Calculated properties

With one-shot HSE06 on r²SCAN+rVV10 orbitals and geometries, we obtain for a free-standing (110) slab of polar orthorhombic (Pca21) Hf0.5Zr0.5O2 with 5 cation layers (polar axis c, Hf and Zr in alternate planes, bare) (remark: not checked against measurements; the k-mesh can miss a band edge) a bulk-referenced EA on the higher-vacuum-level side of the slab of 1.35 eV and an EA (bulk band edge, lower-vacuum-level surface) of 1.08 eV.

Calculations on a free-standing (-101) film of 8 cation layers cut from monoclinic (P21/c) ZrO2 (with 1 × (O replaced by NH) on each face per 35 Å² cell) with one-shot HSE06 on r²SCAN+rVV10 orbitals and geometries (remark: not checked against measurements; sensitive to the arrangement of H; the k-mesh can miss a band edge) yield an electron affinity E_vac − E_C (bulk E_C, avg. of both faces) of 1.74 eV.

Calculations on a slab model of the tetragonal HfO2 (001) surface (P42/nmc, free-standing, 6 cation layers) (indexed on a 3.6 × 3.6 × 5.2 Å cell, 1×2 cell, bare) with one-shot HSE06 on r²SCAN+rVV10 orbitals and geometries (remark: not checked against measurements; it may have no barrier to the lower form; only metastable; the k-mesh can miss a band edge) yield an electron affinity E_vac − E_C (bulk E_C, avg. of both faces) of 2.68 eV.